Simulation summary

Calculations on Sc$_6$Au$_5$Ga(0 1 0) [Cmmm, orthorhombic] (14.3 Å film) with r²SCAN yield a calculated electronic band gap of 0.0 eV. Calculations on Pd$_9$SnPb$_2$ [P-3m1, trigonal] with r²SCAN yield a calculated electronic band gap of 0.0 eV. With HSE, we obtain for the (10-10) surface of Cs2SrMnBr6 [P-3m1] (6.7 Å film) a specific surface energy of 0.1 J/m2. Calculations on Ta$_2$Nb$_4$Al$_7$ [R-3m, rhombohedral] with SevenNet-l3i5 (machine-learned potential) yield a V/N of 17 Å^3/atom.